crystal & symmetry & case & functional & remark & result & experiment \\
\hline
CaB4O7 & Pmn2_1, No. 31 & Mg_Ca, 1 in every 4 substituted & r2SCAN+D3(BJ)-ATM & - & theoretical largest gap near E_F 6.133 eV; theoretical E_LUMO − E_HOMO 6.133 eV & - \\
D019 MoCo3 & - & Ge_Co, 1 in every 18 substituted & PET-OMat-S (machine-learned potential) & - & substitutional energy 0.2 eV & - \\
In8TeS2Se5 & P3m1, No. 156 & neutral V_In (site 7 of 8), 48-atom simulation cell, with respect to the elemental phases & PET-OMat-S+D3(BJ) (machine-learned potential) & - & formation energy E_f 2.7 eV & - \\
Ti4BN2 & Cmcm, No. 63 & As_N, 1 in every 12 substituted & vdW-DF-cx & doubtful: it includes the strain energy of another functional's geometry & substitutional energy 5.9 eV & - \\
CaB12Sn & Fm-3m, No. 225 & N_B, 1 in every 48 substituted & r2SCAN meta-GGA & - & substitutional energy 1.9 eV & - \\
double perovskite CaHe2ZrF6 & - & - & r2SCAN meta-GGA & doubtful & hole effective mass m_h* harmonically averaged over directions 4.638 m₀ & - \\
Ta2Pd9Ni & P4/mmm, No. 123 & neutral Ta_Ni, 48-atom simulation cell, with respect to the elemental phases & SevenNet-l3i5 (machine-learned potential) & - & formation energy E_f -1.5 eV & - \\
CsH & P-6m2, No. 187 & Ba_Cs, 1 in every 18 substituted & SCAN & doubtful & total spin moment m_s of the cell 0.000 μ_B; maximum atom-resolved spin moment 0.000 μ_B & - \\
Ba2Nb5O9 & P4/mmm & - & v2-sregTM & - & mean density of states in a window of roughly ±0.4 eV centred on E_F 0.197 states/eV per atom & - \\
RaIrPtSe5O & P1, No. 1 & - & r2SCAN meta-GGA & - & E_form -0.7 eV atom⁻¹ & - \\
zinc-blende AlAs & F-43m & neutral As interstitial, 54-atom cell, Al-rich & PET-OMat-S+D3(BJ) (machine-learned potential) & - & formation energy E_f 4.3 eV & - \\
Ca2Nb2O7 & C2/m, No. 12 & - & sX-LDA & - & theoretical energy band gap 5.6 eV & Ca2Nb2O7 (phase not stated): band gap 4.3 eV (powder) \\
BaSc4Al5 & P4/mmm, No. 123 & - & rev-vdW-DF2 & - & mean density of states in a window of roughly ±0.2 eV centred on E_F 0.563 states/eV per atom & - \\
Ni4CuIn & F-43m, No. 216 & Zn_Ni, 1 in every 16 substituted & HSEsol & not the ground state; doubtful & mean density of states in a window of roughly ±0.4 eV centred on E_F 0.571 states/eV per atom & - \\
Mg3Y2Au4 & - & (10-10) thin film, roughly 8 angstroms thick, using the ordered phase's crystallographic axes, outermost gold atoms replaced by silver & HSE12 & doubtful & mean density of states in a window of roughly ±0.2 eV centred on E_F 0.389 states/eV per atom & - \\
Ba2MgB2S6 & C2/m, No. 12 & (100) slab, film thickness 14.9 Å & DFT (PBEsol) & - & surface energy σ 0.5 J/m² & - \\
TiMo6 & Fmmm, No. 69 & (100) slab, film thickness 4.7 Å & r2SCAN+SOC & doubtful: it includes the strain energy of another functional's geometry & surface energy σ 3.2 J/m² & - \\
SrHSBr & P6_3mc, No. 186 & (11-20) slab, film thickness 11.7 Å & r2SCAN meta-GGA & - & CBM depth below vacuum 1.7 eV & - \\
HfTa2Nb2C5 & R-3m, No. 166 & neutral V_Nb, periodic cell with 40 atoms & r2SCAN meta-GGA & - & mean outward relaxation of the nearest neighbours around the defect 0.061 angstrom; maximum host-atom displacement 0.076 angstrom & - \\
CaRuO3 & Pnma, No. 62 & (001) slab, film thickness 5.3 Å & r2SCAN meta-GGA & - & mean density of states in a window of roughly ±0.2 eV centred on E_F 0.262 states/eV per atom; spin polarization ratio near the Fermi energy -99.98 % & - \\
Cu2Al2SSe3 & C2 & - & DFT (PBEsol) & - & E_form -0.7 eV atom⁻¹ & - \\
PtCu3 & R-3m, No. 166 & Zn_Cu (site 2 of 4), dopant: Zn, 16.7% & r2SCAN+D3(BJ) & - & mean density of states in a window of roughly ±0.4 eV centred on E_F 0.333 states/eV per atom & - \\
Sr2PdAg & Fm-3m, No. 225 & (110) slab, film thickness 13.2 Å & HSE06 hybrid DFT & doubtful & mean density of states in a window of roughly ±0.2 eV centred on E_F 0.425 states/eV per atom & - \\
Mg5Ni & P4/mmm, No. 123 & (110) slab, film thickness 4.4 Å & HSE06 hybrid DFT & - & theoretical energy band gap 0.0 eV & - \\
Mg2LaZn2 & - & (100) film, about 9 Å thick (on the ordered crystal's own axes), with Sc for the outermost La & LDA+SOC & - & mean density of states in a window of roughly ±0.2 eV centred on E_F 0.729 states/eV per atom & - \\
ZnAl2SiAs4 & I-42m & - & DFT-LDA & - & cell volume per atom 22 Å³ per atom & - \\
BaGa3 & - & (10-11) thin film, roughly 7 Å in thickness, outermost Ga sites occupied by Sn & SOGGA & - & electron work function 3.5 eV & - \\
Li3Tl12SF14 & P1, No. 1 & - & DFT (PBEsol) & - & theoretical largest gap near E_F 1.536 eV; theoretical E_LUMO − E_HOMO 0.000 eV & - \\
ScNbSi & P4/nmm, No. 129 & - & r2SCAN meta-GGA & - & cell volume per atom 19 Å³ per atom & - \\
Sr2NiZn2P3 & P63/mmc & Zr substituting for Sr, 1 in 12 & r2SCAN meta-GGA & - & substitutional energy 0.4 eV & - \\
In3Ga2AlAs6 & P2 & Pb substituting for In (site 2 of 2), 1 in 6 & optB88-vdW & doubtful: it includes the strain energy of another functional's geometry & substitutional energy 1.1 eV & - \\
BaZn & - & (110) thin film, approximately 11 Å thick & MS-PBEl & - & mean density of states in a window of roughly ±0.2 eV centred on E_F 0.883 states/eV per atom & - \\